First-principles data

With rev-vdW-DF2, we obtain for HfTaFe4 (space group F-43m) a DOS near E_F (about ±0.4 eV) of 1.127 states/eV per atom, a spin polarization around the Fermi energy of -19.81 % and a largest on-site spin moment of 1.586 Bohr magnetons.
Calculations on LaAu6 (space group C2/c) with HSE06 hybrid DFT yield a DOS near E_F (about ±0.4 eV) of 0.326 states/eV per atom.